With HSEsol, we obtain for Rh substituting for Ti in Ti3InN (space group Pm-3m) (1 in 24) (remark: doubtful: the moment doesn't fit the electron count, so bands are partly filled on this k-mesh) a calculated energy separation between the highest filled and lowest empty states of 0.000 eV, a net spin magnetisation per cell of 3.5 Bohr magnetons and a highest spin moment of any atom of 0.812 Bohr magnetons.